DFT results

When Hf$_{2}$SrBaO$_{6}$ in R3m is calculated with HSE03, the calculated bandgap energy is 5.11 eV. When 1T-FeCl$_{2}$ (initial space group C2/m) is calculated with r2SCAN+rVV10, the calculated bandgap energy is 0.00 eV. We ran r2SCAN+D3(BJ) on Hg in P6/mmm (+0.8% uniaxial strain along [0001]) and found that its calculated bandgap energy is 0.00 eV. In the lab, unstrained Hg (solid) shows a band gap of 0 eV (a metal, no gap). When BiGaN2 in R-3m is calculated with PBE, the calculated bandgap energy is 0.00 eV. We ran LDA on ScMn2AlC in P4/mmm (no spin) and found that its calculated bandgap energy is 0.00 eV. We ran HSE06 on β-Sc$_{3}$LaB$_{4}$O$_{12}$ and found that its calculated bandgap energy is 6.53 eV. When BiTlI$_{4}$ in Cmmm is calculated with HSE06@PBE, the calculated bandgap energy is 1.41 eV. We ran GW (G0W0 from PBE) on MgLiRbF$_{4}$ in P4/mmm (P = 8 GPa) and found that its calculated bandgap energy is 9.69 eV.